Calculated properties

compound & symmetry & case & theory & remark & result \\
\hline
Co2ZrSi2 & I4/mmm, No. 139 & palladium-on-cobalt substitution, 1 of 10 replaced & LDA & doubtful: it includes the strain energy of another functional's geometry & substitution energy E_sub 0.4 eV \\
Ba2SrAlO & P4/mmm, No. 123 & - & LDA & - & formation energy per atom -1.4 eV per atom \\